Simulation summary

crystal  symmetry  case  functional  result
ScAl3N4  Amm2  biaxial ε∥ = +2%, (010) plane  DFT-PBEsol  frequency of the lowest Γ-point optical mode (negative values denote imaginary frequencies) 170.7 cm^-1; orientation-averaged phonon thermal conductivity at 300 K 70.48 W m⁻¹ K⁻¹; average κL at 300 K (isotopically pure) 70.53 W m⁻¹ K⁻¹
Cd3SSeTe  Imm2  -  DFT-r2SCAN  frequency of the lowest Γ-point optical mode (negative values denote imaginary frequencies) 35.48 cm^-1
Hg3SSe2  I-4m2  -  PET-OMat-S (machine-learned potential)  frequency of the lowest Γ-point optical mode (negative values denote imaginary frequencies) 22.67 cm^-1
Ti4AuAsN2  P-6m2  -  DFT-PBEsol  frequency of the lowest Γ-point optical mode (negative values denote imaginary frequencies) 79.70 cm^-1; basal-plane resistivity due to electron-phonon scattering at 300 K 32.77 μΩ-cm; e-ph resistivity at 300 K (I ∥ c) 60.42 μΩ-cm; electron-phonon coupling strength λ 0.314; mean free path le of conduction electrons at 300 K 6.296 nm